Simulation summary

[rev-vdW-DF2 on r2SCAN+rVV10 geometries] a-SiCN:H (39 at.% H, Si₃₆N₂₂C₂₈H₅₄), reaction Si-C + H2O → Si-OH + H-C of one molecule with one Si-C bond, scission of a representative 1.9 Å bond, with 1 N and 3 C around the attacked silicon and 1 H and 3 Si around the leaving carbon, whose other bonds lie 104°, 110° and 121° from it (remark: not checked against measurements; the glass is a bond-switching model): energy of the molecule beside the bond before it reacts (relative to the free gas and the empty glass) = 0.08 eV